{"formula": "single Rh adatom at an A-type step on Rh(111) with Ta in every other edge site", "xc": "RPBE", "remark": "the same calculation in r2SCAN+rVV10 missed its lab check on barriers; the added element's arrangement is assumed", "energy barrier for adatom hops across the upper terrace [eV]": 0.208, "energy barrier for hops parallel to the step, at its lower edge [eV]": 0.949, "E_hop for descent over the step (from the upper edge) [eV]": 0.490, "step-edge (Ehrlich–Schwoebel) barrier for interlayer hopping, descent saddle minus terrace saddle [eV]": -0.394, "step-down diffusion barrier via atomic exchange, relative to the upper-edge site [eV]": 0.566, "Ehrlich–Schwoebel barrier for exchange (step-descent saddle energy minus terrace saddle energy) [eV]": -0.318}
{"formula": "a single Ta adatom at an A step (with a square microfacet) of Co(0001)", "xc": "RPBE", "remark": "the same calculation in r2SCAN+rVV10 missed its lab check on barriers", "energy barrier for adatom hops across the upper terrace [eV]": 0.253, "energy barrier for hops parallel to the step, at its lower edge [eV]": 0.425, "E_hop for descent over the step (from the upper edge) [eV]": 1.056, "step-edge (Ehrlich–Schwoebel) barrier for interlayer hopping, descent saddle minus terrace saddle [eV]": 1.131, "step-down diffusion barrier via atomic exchange, relative to the upper-edge site [eV]": 0.153, "Ehrlich–Schwoebel barrier for exchange (step-descent saddle energy minus terrace saddle energy) [eV]": 0.228}
{"formula": "stepped Mo(110) surface with a single W adatom at a close-packed step", "xc": "RPBE", "remark": "the same calculation in r2SCAN+rVV10 missed its lab check on barriers", "energy barrier for adatom hops across the upper terrace [eV]": 0.703, "energy barrier for hops parallel to the step, at its lower edge [eV]": 0.706, "E_hop for descent over the step (from the upper edge) [eV]": 1.706, "step-edge (Ehrlich–Schwoebel) barrier for interlayer hopping, descent saddle minus terrace saddle [eV]": 1.413, "step-down diffusion barrier via atomic exchange, relative to the upper-edge site [eV]": 0.663, "Ehrlich–Schwoebel barrier for exchange (step-descent saddle energy minus terrace saddle energy) [eV]": 0.371}
{"formula": "a single Rh adatom at a B step (with a triangular microfacet) of Ru(0001)", "xc": "PBEsol", "remark": "the same calculation in r2SCAN+rVV10 missed its lab check on barriers", "energy barrier for adatom hops across the upper terrace [eV]": 0.486, "energy barrier for hops parallel to the step, at its lower edge [eV]": 0.585, "E_hop for descent over the step (from the upper edge) [eV]": 0.514, "step-edge (Ehrlich–Schwoebel) barrier for interlayer hopping, descent saddle minus terrace saddle [eV]": 0.204, "step-down diffusion barrier via atomic exchange, relative to the upper-edge site [eV]": 0.785, "Ehrlich–Schwoebel barrier for exchange (step-descent saddle energy minus terrace saddle energy) [eV]": 0.475}
{"formula": "a single Ir adatom at a B step (with a triangular microfacet), with Bi in every second site of its edge, of Ir(111)", "xc": "PBEsol", "remark": "the same calculation in r2SCAN+rVV10 missed its lab check on barriers; the adatom is metastable, as it's lower once it enters or rearranges the surface; it may sink or react before it hops; the added element's arrangement is assumed", "energy barrier for adatom hops across the upper terrace [eV]": 0.312, "energy barrier for hops parallel to the step, at its lower edge [eV]": 1.214, "E_hop for descent over the step (from the upper edge) [eV]": 1.586, "step-edge (Ehrlich–Schwoebel) barrier for interlayer hopping, descent saddle minus terrace saddle [eV]": 1.163, "step-down diffusion barrier via atomic exchange, relative to the upper-edge site [eV]": 0.575, "Ehrlich–Schwoebel barrier for exchange (step-descent saddle energy minus terrace saddle energy) [eV]": 0.152}
{"formula": "a single Cu adatom at a close-packed step, with Bi in every second site of its edge, of Cu(100)", "xc": "RPBE", "remark": "the same calculation in r2SCAN+rVV10 missed its lab check on barriers; the adatom is metastable, as it's lower once it enters or rearranges the surface; it may sink or react before it hops; the added element's arrangement is assumed", "energy barrier for adatom hops across the upper terrace [eV]": 0.507, "energy barrier for hops parallel to the step, at its lower edge [eV]": 0.387, "E_hop for descent over the step (from the upper edge) [eV]": 0.699, "step-edge (Ehrlich–Schwoebel) barrier for interlayer hopping, descent saddle minus terrace saddle [eV]": 0.419, "step-down diffusion barrier via atomic exchange, relative to the upper-edge site [eV]": 0.025, "Ehrlich–Schwoebel barrier for exchange (step-descent saddle energy minus terrace saddle energy) [eV]": -0.255}
{"formula": "single W atom adsorbed at the B step edge (triangular microfacet) of Pt(111)", "xc": "RPBE", "remark": "the same calculation in r2SCAN+rVV10 missed its lab check on barriers; the adatom is metastable, as it's lower once it enters or rearranges the surface", "energy barrier for adatom hops across the upper terrace [eV]": 0.315, "E_hop for descent over the step (from the upper edge) [eV]": 1.248, "step-edge (Ehrlich–Schwoebel) barrier for interlayer hopping, descent saddle minus terrace saddle [eV]": 0.981}
{"formula": "single Cu adatom at a type-A step edge (square microfacet) of Al(111)", "xc": "r2SCAN+rVV10", "remark": "this method missed its lab check on barriers", "energy barrier for adatom hops across the upper terrace [eV]": 0.043, "energy barrier for hops parallel to the step, at its lower edge [eV]": 0.613, "E_hop for descent over the step (from the upper edge) [eV]": 0.361, "step-edge (Ehrlich–Schwoebel) barrier for interlayer hopping, descent saddle minus terrace saddle [eV]": 0.238, "step-down diffusion barrier via atomic exchange, relative to the upper-edge site [eV]": 0.004, "Ehrlich–Schwoebel barrier for exchange (step-descent saddle energy minus terrace saddle energy) [eV]": -0.119}